{"compound": "Cs2TlCuVTe4", "space_group": "P212121, orthorhombic", "method": "r²SCAN", "remark": "the magnetic order is undecided", "largest atom-resolved magnetic moment [μ_B]": 1.27, "volume magnetization μ_0M [T]": 0.00, "energy advantage of parallel spin alignment over the best alternative arrangement [meV per magnetic atom]": 0.0}
{"compound": "perovskite CdVO3", "method": "r2SCAN+U", "largest atom-resolved magnetic moment [μ_B]": 0.79, "volume magnetization μ_0M [T]": 0.00, "energy advantage of parallel spin alignment over the best alternative arrangement [meV per magnetic atom]": -19}
{"compound": "Zr7Ti2O9", "space_group": "P-62m, hexagonal", "method": "r2SCAN+U", "largest atom-resolved magnetic moment [μ_B]": 0.80, "volume magnetization μ_0M [T]": 0.00, "magnitude of the spin polarization at the Fermi level [%]": 0.00, "energy advantage of parallel spin alignment over the best alternative arrangement [meV per magnetic atom]": -95.6}
{"compound": "Al2WN3", "space_group": "I4/mmm, tetragonal", "method": "r²SCAN", "largest atom-resolved magnetic moment [μ_B]": 0.51, "volume magnetization μ_0M [T]": 0.00, "magnitude of the spin polarization at the Fermi level [%]": 0.00, "energy advantage of parallel spin alignment over the best alternative arrangement [meV per magnetic atom]": -26}